Simulation summary

r2SCAN gives Co3Ni2ZnSi9 (C2) (middle dopant–dopant configuration) a density of states within about 0.4 eV of the Fermi level of 0.321 states/eV per atom.
optB88-vdW predicts that a Cd-on-Al substitution in CaGa3Al (I4mm) (site fraction 1/9) has a density of states within about 0.4 eV of the Fermi level of 0.261 states/eV per atom.